Computed values

With rVV10, we obtain for NiSnSeS2 in C2/m a min. optical phonon freq. at Γ (imag. as negative) of 27.74 1/cm.
Calculations on Sc2AlN3 in P-3m1 with PET-OMat-S (machine-learned potential) yield an isotropic average of the lattice thermal conductivity tensor at 300 K of 17.07 W/mK, an in-plane (⊥ c) lattice thermal conductivity at 300 K of 17.24 W/mK, a lattice thermal conductivity in the c direction at 300 K of 16.75 W/mK and an average κ_L at 300 K (isotopically pure) of 17.08 W/mK.
Calculations on ordered Sn0.25Ge0.75 in Cm with HSE06 yield an atomic volume of 26 Å³/atom.
With PET-OMAD-S (machine-learned potential), we obtain for Mg2AgGaTe4 in I-42m (+4.5% axial strain along [001] at fixed cross-section) an E_strain of 10.18 meV/atom and a uniaxial stress (tension positive) of 2.245 GPa.